| Formula | Space group | Case | Functional | Remark | Result |
|---|---|---|---|---|---|
| LaAuOS | Cmme | N substituting for O, 1 in 8 | r2SCAN+rVV10 | - | calculated largest gap near E_F 1.231 eV; calculated HOMO-LUMO gap 0.000 eV |
| Sc5Si3 | P63/mcm | Bi substituting for Sc (8-fold site), 3.33% Bi | AM05 | - | density of states N(E) averaged over approximately E_F ± 0.4 eV 0.703 states/eV per atom |
| rhombohedral Hf2VS6 | R-3 | two-dimensional structure, 2L | PBEsol+DMFT | - | largest paramagnetic-state d-shell local moment at long times 1.081 Bohr magnetons; largest instantaneous d-electron local moment 1.907 Bohr magnetons; mass enhancement m*/m 2.023 |
| monoclinic KEuPdO3(100) surface | C2/m | 12.6 Å thick film | GGA-PBEsol | - | surface energy σ 0.6 J m⁻² |
| tetragonal HfNiSi2(100) surface | P4/nmm | 7.3 Å thick film | HSE | - | density of states N(E) averaged over approximately E_F ± 0.2 eV 0.383 states/eV per atom |
| tetragonal Ta4NbC4 | I4/m | - | HISS+SOC | - | density of states N(E) averaged over approximately E_F ± 0.2 eV 0.277 states/eV per atom |
| hexagonal Mg3Rh2NiIn3 | P-62m | neutral Mg on the Rh site (MgRh), 27-atom simulation cell, with respect to the elemental phases | SOGGA | doubtful: it includes the strain energy of another functional's geometry | E_form 0.8 eV |
| orthorhombic W2Si(010) surface | Fddd | 4.2 Å thick film | HSE | - | E_vac − E_F 4.2 eV |
| orthorhombic Hf2Pt2InSb | Fdd2 | - | r²SCAN | - | a 8.969 Å; b lattice parameter 8.969 Å; c 12.73 Å |
| tetragonal YBiSe | P4/nmm | - | MACE-MPA-0 (machine-learned potential) | without LO-TO splitting | highest phonon wavenumber at q = 0 (without LO–TO splitting) 164 cm-1 |
| orthorhombic FePt3Ni2 | Cmmm | neutral Ni on the Pt site (NiPt) (next to 2 Fe, 6 Ni and 4 Pt), 36-atom simulation cell, with respect to the elemental phases | HSE | doubtful: it includes the strain energy of another functional's geometry | E_form -0.7 eV |
| monoclinic Sc3Pd2Al2Ga2 | Pm | - | DFT-LDA | doubtful: it includes the strain energy of another functional's geometry | enthalpy of formation -0.8 eV per atom |
| Li3CuCl4 | R3m | (11-20) surface, 9.5 Å film | GGA-PBEsol | - | surface energy σ 0.2 J m⁻² |
| Hf3Zr2Se7Te3 | P3m1 | I substituting for Se (site 6 of 7), 1 in 21 | rev-vdW-DF2 | doubtful: it includes the strain energy of another functional's geometry | energy of substitution 0.5 eV |
| rhombohedral La2ZnVO6 | R-3 | - | HSE | doubtful | calculated largest gap near E_F 2.770 eV |
| rhombohedral RaB2SnO6 | R-3 | N incorporated on the O sublattice (NO), 1 out of 18 | r²SCAN | doubtful: the cell isn't fully relaxed | calculated largest gap near E_F 2.160 eV; calculated HOMO-LUMO gap 2.160 eV |